DFT results

Within DFT-LDA, Y<sub>2</sub>NiPdSi (space group Cm) is found to have an electronic density of states near the Fermi level (within about 0.4 eV) of 0.689 states/eV per atom.
A Bi-on-W substitution in NbW<sub>2</sub>MoCo<sub>8</sub> (space group P-4m2) (substitution level 1/4) was studied in DFT (r2SCAN) (remark: doubtful: two programs disagree under PBEsol), where its net spin magnetization integrated over the cell equals 30.18 Bohr magnetons.
Within DFT (PBEsol), a P-on-Fe substitution in LiLa<sub>2</sub>FeO<sub>6</sub> (space group R-3) (substitution level 1/4) (remark: not the ground state) is found to have a calculated largest gap near E<sub>F</sub> of 0.771 eV and a calculated energy of the lowest unoccupied state relative to the highest occupied state of 0.771 eV.
The (1 1 0) surface plane of Sc<sub>3</sub>PtNi<sub>2</sub> (space group P4/mmm) (film thickness 9.0 Å) was studied in DFT (PBEsol), where its surface energy per unit area equals 1.38 J m-2.
A film with its surfaces parallel to the (10-10) planes of YAgSn (~8 Å thick, outermost Ag replaced by Au) was studied in SOGGA, where its vacuum work function equals 4.63 eV.
Within DFT-LDA, the (0 0 1) surface plane of potassium hexafluoroarsenate (space group C2/m) (film thickness 16.8 Å) (remark: doubtful: it includes the strain energy of another functional's geometry) is found to have a surface energy per unit area of 0.10 J m-2.
Cd substituting for Au (next to 10 Au and 2 Sc) in ScAu5 (space group P-62m) (1 in 30) was studied in hybrid DFT (HSE06) (remark: doubtful: it includes the strain energy of another functional's geometry), where its substitutional energy equals -0.31 eV.
The (1 0 0) surface plane of Sr<sub>2</sub>ZnNAs (space group P2<sub>1</sub>/m) (film thickness 13.0 Å) was studied in HSE12s, where its electron affinity equals 1.49 eV.
The (1 1 0) surface plane of Zr<sub>4</sub>PtCu (space group P4/mmm) (film thickness 7.0 Å) was studied in hybrid DFT (HSE06) (remark: doubtful: it includes the strain energy of another functional's geometry), where its surface energy per unit area equals 1.84 J m-2.
Within rMS-RPBEl, RaSb<sub>2</sub>O<sub>6</sub> (space group P-31m) is found to have an electron effective mass of 0.40 mₑ.
Within hybrid DFT (HSE06), the (11-20) surface plane of ordered Cs<sub>1.5</sub>Rb<sub>0.5</sub>KSb (space group P3m1) (film thickness 15.4 Å) is found to have a calculated minimum direct energy gap of 0.559 eV.
TiCu<sub>3</sub>Zn<sub>4</sub> (space group P4/mmm) was studied in DFT (r2SCAN), where its length of lattice vector a equals 3.928 Å and its cell parameter along the c axis equals 6.854 Å.
Neutral Mo on the Ga site (10-fold site) in Sc<sub>2</sub>MoGa<sub>5</sub> (space group I4mm) (32-atom supercell, referenced to the pure elements) was studied in DFT (r2SCAN), where its formation enthalpy equals 0.76 eV.
Within DFT (r2SCAN), the (1 0 0) surface plane of IrRh<sub>3</sub> (space group I4/mmm) (film thickness 5.7 Å) is found to have a surface energy per unit area of 2.76 J m-2.
InCuSnS<sub>3</sub> (space group Ama2) was studied in DFT (r2SCAN), where its atomic volume equals 20.9 Å³/atom.
Within r2SCAN+D3(BJ), Hf5S3Se5Te2 (space group P3m1) is found to have a length of lattice vector a of 3.750 Å and a cell parameter along the c axis of 31.24 Å.
Within DFT (r2SCAN), Sn substituting for In (site 6 of 6) in In6GaAs7 (space group Cm) (1 in 18) (remark: doubtful) is found to have a substitutional energy of 0.94 eV.
A neutral H vacancy (site 1 of 3) in LiH3NI (space group P21) (24-atom cell) was studied in r2SCAN+D3(BJ) (remark: doubtful: differences from other cells or methods may come from unequal k-meshes, smearings or other settings), where its largest local magnetic moment (spin contribution) equals 0.313 Bohr magnetons.
Within PET-OMAD-S (machine-learned potential), CaCuGa2Si (space group C2) is found to have an atomic volume of 17.4 Å³/atom.
Ta2Ni5 (space group C2/c) was studied in TM, where its electronic density of states near the Fermi level (within about 0.4 eV) equals 0.851 states/eV per atom.
A Pb-on-Sb substitution in a sheet of CoSb<sub>2</sub>O<sub>3</sub>Br<sub>2</sub> (doped with 25% lead) was studied in HISS (remark: not the ground state; doubtful), where its ionization energy equals 7.32 eV.
Within DFT (r2SCAN), WPO<sub>4</sub>F (space group C2/c) is found to have an electronic density of states near the Fermi level (within about 0.4 eV) of 0.667 states/eV per atom.
Within hybrid DFT (HSE06), the (0 1 0) surface plane of MgTi<sub>5</sub>N<sub>6</sub> (space group C2/m) (film thickness 13.4 Å) is found to have a vacuum work function of 3.15 eV.
Sc<sub>6</sub>Pd<sub>5</sub>In (space group C2/m) was studied in DFT (r2SCAN), where its length of lattice vector a equals 8.192 Å, its b-axis lattice constant equals 14.12 Å and its cell parameter along the c axis equals 4.715 Å.